Simulation summary

[HSE06-D3(BJ)//r2SCAN+rVV10 with a CCSD(T) cluster correction] otherwise Cl-terminated Si(001)-(2×1) with rebonded SB steps, reaction CH3* + H* → CH4(g) (recombinative desorption) at two neighbouring rebonded atoms at a step's foot (Si-CH3 and Si-H), slab model with a 4.73 nm² lateral cell (remark: r2SCAN+rVV10 missed its lab check on barriers; a state with two lone dangling bonds may have a lower, spin-polarized form): activation barrier = 3.30 eV
[r2SCAN+rVV10] α-cristobalite SiO2(101) with single silanols (one OH per surface Si) at 4.9 per nm², reaction O-SiH(NMe2)2* + H2O + H2O → O-SiH(NMe2)(OH)* + HNMe2 + H2O (co-reactant's ligand exchange; following O-H* + SiH(NMe2)3 → O-SiH(NMe2)2* + HNMe2; the grafted Si is bonded to one O of the surface), slab model with a 1.63 nm² lateral cell (remark: this method missed its lab check on barriers): activation energy with respect to the adsorbed reactant = 0.94 eV, ΔE_TS with reactants at infinite separation as reference = -0.43 eV, E_b,rev referenced to the adsorbed products = 0.75 eV, effective energy barrier including the desorption step (largest climb from any state to any later state) = 1.20 eV